| Formula | Symmetry | Case | Functional | Remark | CBM depth below vacuum [eV] |
|---|---|---|---|---|---|
| GeSSe | - | two-dimensional structure | HSE06@PBE | doubtful | 5.79 |
| diamond-cubic Ge | Fd3̄m, #227 | (111) surface plane, 10.0 Å layer with hydrogen surface passivation | LDA | - | 3.37 |
| ordered As₂S₁.₅Se₁.₅ | Cm, #8 | two-dimensional structure, 2-layer | LDA | - | 4.73 |
| MgSb2O6 | P42/mnm | (100) surface, 9.5 Å film | GGA-PBE | - | 6.58 |